DFT results

Ti2W [I4/mmm] was studied in DFT (PBEsol), where its D(E) averaged from about 0.2 eV below to about 0.2 eV above EF equals 1.697 states/eV per atom and its mean carrier speed at the Fermi energy equals 2.742 10⁵ m/s. A sheet of Ti2STe3 [Pm] (1 layer) was studied in HSE06+D3(BJ), where its D(E) averaged from about 0.2 eV below to about 0.2 eV above EF equals 0.230 states/eV per atom. intermetallic MnAl2 [#70] was studied in DFT (PBEsol), where its D(E) averaged from about 0.2 eV below to about 0.2 eV above EF equals 0.381 states/eV per atom, its electron spin polarization in an energy window around EF equals -92.04 % and its maximum atom-resolved spin moment equals 1.161 Bohr magnetons. Within HSEsol, the (100) surface of AgAl [C2/m] (12.2 Å film) is found to have a D(E) averaged from about 0.2 eV below to about 0.2 eV above EF of 0.312 states/eV per atom. The (100) surface of MgVGe [P4/nmm] (5.7 Å film) was studied in AM05, where its D(E) averaged from about 0.2 eV below to about 0.2 eV above EF equals 0.843 states/eV per atom, its electron spin polarization in an energy window around EF equals 11.93 % and its maximum atom-resolved spin moment equals 0.899 Bohr magnetons. The (101) facet of iridium silicide Ir3Si [#140] (film thickness 10.9 Å) was studied in rVV10, where its D(E) averaged from about 0.2 eV below to about 0.2 eV above EF equals 0.798 states/eV per atom. The (100) facet of strontium magnesium platinum silicide SrMg2PtSi [#107] (film thickness 11.0 Å) was studied in DFT (PBEsol), where its D(E) averaged from about 0.2 eV below to about 0.2 eV above EF equals 0.569 states/eV per atom. Within DFT (PBEsol), the (010) facet of intermetallic CrPtNi3 [#12] (film thickness 5.4 Å) is found to have a D(E) averaged from about 0.2 eV below to about 0.2 eV above EF of 1.720 states/eV per atom. The (101) surface of Hf2Nb2Zn [I4/mmm] (9.8 Å film) was studied in DFT (r2SCAN), where its D(E) averaged from about 0.2 eV below to about 0.2 eV above EF equals 1.200 states/eV per atom. Within vdW-DF-C09, the (10-10) surface of Mg3Ir2PtIn3 [P-62m] (13.2 Å film) is found to have a D(E) averaged from about 0.2 eV below to about 0.2 eV above EF of 0.419 states/eV per atom. Within vdW-DF-cx, a (11-20) slab of calcium lanthanum silver germanide Ca2LaAg2Ge2 (thickness ≈ 11 Å, indices referred to the ordered cell) is found to have a D(E) averaged from about 0.2 eV below to about 0.2 eV above EF of 0.483 states/eV per atom. Within DFT (PBEsol), the (10-10) facet of hafnium molybdenum silicide HfMoSi [#189] (film thickness 12.1 Å) is found to have a D(E) averaged from about 0.2 eV below to about 0.2 eV above EF of 0.812 states/eV per atom.